DFT results

compound, space group, system, functional, average S–O bond length over 2 bonds to the defect S [angstrom]
monoclinic hafnium(IV) oxide, #14, "Mg_Hf–S_O center, charge state +2, 3-fold coordinated O site, C1 symmetry", HSE06 at r2SCAN's lattice, 1.581